## bare monoclinic HfO2(-111), surface Hf atom (bonded to 6 O, and to O of the adsorbate; 1.4 Å below the adsorbate-free surface's top heavy atom; one of 2 alike) beside the adsorbed product of the step CCTBA → CO* + C11H10Co2O5* (CCTBA dissociates at its Co-C bond), coverage 0.76 per nm²
r2SCAN ΔSCF on r2SCAN+rVV10 geometries results
remark: its lab check passed, but had no case like this; its calibration, in a metal, may not carry over; the product may have lower forms; less sure for a transition metal in a compound
Hf 4f7/2 binding energy (referenced to the vacuum level of the adsorbate-free surface, calibrated to one measured line): 21.70 eV